Computed values

Q: What does r²SCAN+rVV10 give for the band of the Si-O stretch of OH bonded to Si (mixed with the motion of the slab's own bonds; the lower in wavenumber of 2 such; one mode per cell) at the reacting site before the step O-HfCl3* + HCOOH → O-HfCl2(O2CH)* + HCl (earlier: HfCl4 binds at O-H and loses Cl as HCl) on α-cristobalite SiO<sub>2</sub>(101) with a single-silanol density of 4.9 nm⁻² (1.6 nm² cell) (remark: such values missed their lab check in r2SCAN+rVV10)?
A: The harm. freq. is 930 cm-1 and the harmonic frequency with H replaced by D is 908 cm-1.